At the DFT (r2SCAN) level, a random alloy of Si0.733Ir0.267C in F-43m shows an E_mix of 213.1 meV/atom, an alloy interaction parameter of 2.180 eV per shared site, a total spin moment per atom of 0.00 μB per atom, a ρ_calc of 6.36 g/cm3 and a relative volume deviation from Vegard's law of 1.3 %.

According to r2SCAN with HSE06 band edges, a missing O atom in orthorhombic VCa2O4Cl in Pbcm (site 8e at 0.46 0.23 0.62) (remark: further charges may be stable) has an unpaired electron count at charge +2 of 0.00, an unpaired electron count at charge +1 of 1 and an unpaired electron count at charge 0 of 0.00.